Formula  Symmetry  System  Functional  Remark  Electron affinity χ [eV]  lab value
HfSe2  P21/c  (001) surface, 9.9 Å film  HSE06@PBE  -  3.90  -
ZnWO4  P2/c  (010) surface, 17.5 Å film  PBEsol  -  4.43  -
ZrSn2S3Se3  Cm, no. 8  two-dimensional structure, 2L  PBE0@PBE  doubtful  4.88  -
Li2ClF  P4/mmm, no. 123  (110) face, 9.5-Å-thick slab  PBEsol  doubtful: the cells may differ in a second way, such as a distortion that only some of them made, so their differences needn't come from the stated change  1.41  -
zincblende Si0.5Ge0.5  F-43m, no. 216  (110) face, 7.8-Å-thick slab passivated with hydrogen  HSE06@PBE  -  3.06  -
rocksalt LiI  -  (001) face, 11.8-Å-thick slab  LAK  -  1.13  LiI (Fm-3m): electron affinity = 1.4 eV
alpha-NaCoO2  -  (11-20) face, 7.2-Å-thick slab  r²SCAN+rVV10  -  3.26  -
Ga2AlAs3  Imm2, no. 44  (100) face, 4.1-Å-thick slab  HSE06@PBE  -  3.32  -
ordered InP0.5Sb0.5  R3m, no. 160  (11-20) face, 4.4-Å-thick slab  revPBE+D3(BJ)  -  3.51  -
MoSe2  -  two-dimensional structure  HSE03  -  3.90  -
HgS  -  (110) thin film, approximately 10 Å thick  LDA  -  5.26  -
rutile GeO2  P42/mnm, no. 136  (100) face, 11.1-Å-thick slab  PBEsol  -  6.26  -